Crystal & Space group & Method & Result \\
\hline
Co$_{7}$Mg$_{4}$Sb$_{6}$ & Im$\bar{3}$m & r²SCAN & magnetisation μ$_{0M}$ 0.024 T; degree of spin polarisation at the Fermi energy -1 % \\
BeCd$_{3}$O$_{4}$ & Pmn2$_{1}$ & r²SCAN shifted to the HSE06 gap & long-wavelength refractive index 2.08; clamped-ion dielectric permittivity ε(∞) 4.34; index of refraction n for 589 nm light 2.38; Δn(λ → ∞) 0.002; birefringence value (Δn) at λ = 589 nm 0.135; optical absorption edge at 1 μm⁻¹ (direct transitions only) 1.88 eV \\
LaNi9Si2 & I41/amd & r²SCAN & real dielectric function ε$_{1}$(633 nm) -11; imaginary part of the relative permittivity at 633 nm 24 \\
Ag2AuIn & I4/mmm & r²SCAN & first-neighbor distance r(Ag–Ag) 2.89 angstrom; minimum Au–In interatomic distance 2.89 angstrom \\
V$_{2}$Cs$_{3}$Br$_{9}$ & P6$_{3}$/mmc & r²SCAN+U+rVV10 & energy separation between the spin-up and spin-down valence band maxima 0.46 eV; spin splitting between the conduction band edges 1.13 eV \\
C$_{8}$H$_{7}$CoN$_{3}$OS$_{2}$ & P$\bar{1}$ & r²SCAN+rVV10 & calculated smallest valence-to-conduction band separation at the same k-point 1.45 eV \\
PtMnSbO$_{6}$ & C2/c & HSE & largest sphere-integrated Mn moment magnitude 3.45 Bohr magnetons \\
CuRh$_{3}$Ca$_{2}$Sb$_{4}$ & P$\bar{4}$m2 & r²SCAN & density of states at the Fermi energy including spin-orbit interaction 0.48 per eV per atom \\